Computed values

Formula & Space group & Theory & Remark & ΔHf [eV/atom] \\
\hline
tetragonal RhNi2Sn & No. 123 & PET-OMat-S (machine-learned potential) & - & -0.21 \\
rhombohedral Pb4SiGe3 & No. 160 & DFT-HSE06 & doubtful: it includes the strain energy of another functional's geometry & 0.35 \\
Ga2Al3P5 & R3m & DFT-r2SCAN & - & -0.66 \\
Si7C & Pm & DFT-r2SCAN & - & 0.17 \\
orthorhombic Pt6Co5Si & No. 65 & PET-OMat-S (machine-learned potential) & - & -0.17 \\
orthorhombic Sr2Ni3Ag4 & No. 69 & MACE-MPA-0 (machine-learned potential) & - & -0.08 \\
cubic RbMnC3N3 & No. 225 & DFT (LDA) & doubtful: it includes the strain energy of another functional's geometry & -0.21 \\
tetragonal Mn4Co3Ni & No. 139 & DFT-HSE06 & doubtful: it includes the strain energy of another functional's geometry & -0.03 \\